Simulation summary

- BaCaPdO3 (C2/c): r²SCAN (remark: doubtful: the cell and its end members may not have kept one structure) energy of mixing from Ba2PdO3 and Ca2PdO3 in the Immm structure 78.44 meV/atom
- Ba₂Mg₂Ga (C2/c), neutral Ga-on-Mg antisite defect (Ga_Mg), 40-atom host supercell: r²SCAN density of states within about 0.4 eV of the Fermi level 0.604 states/eV per atom
- KHSe₃ (P1̄): PBEsol calculated widest gap near the Fermi level 0.717 eV, calculated gap between filled and empty levels 0.717 eV
- orthorhombic LuFeO₃ (100), 5.5 Å thick film: HSE06 electron affinity 3.36 eV